DFT results

* rutile MgF2(100), 4.6 Å thick: HSE06@PBE ionization energy 11.26 eV
* Sn(110) (space group Ia-3), film thickness: 8.4 Å, termination: H: vdW-DF2 ionization energy 4.73 eV
* InGaSe2 (space group P-3m1), atomically thin sheet, layer count 3: PBEsol+D3(BJ) (remark: doubtful) ionization energy 5.33 eV
* SnScSbTe4, atomically thin sheet: PBE ionization energy 5.04 eV
* CaPbF4(010) (space group P21/m), 5.6 Å thick: PBEsol+D3 ionization energy 6.18 eV
* zinc-blende AlN(110), 15.5 Å thick: PBE ionization energy 5.61 eV; vs lab value: AlN (P63mc): ionisation energy 9.5 eV (air-exposed epitaxial film, unchanged after sputter and anneal, synchrotron ARUPS)
* Mg4H2O5 (space group P-3m1), atomically thin sheet, 1 layer thick: r2SCAN+rVV10 ionization energy 3.89 eV
* Zn2SSe(010) (space group Pmc21), 13.7 Å thick: PBEsol ionization energy 5.76 eV